Task: estimate the r2SCAN result for the (110) surface of CsAu4Ga4 in I4/m.
Answer: workfunction 2.46 eV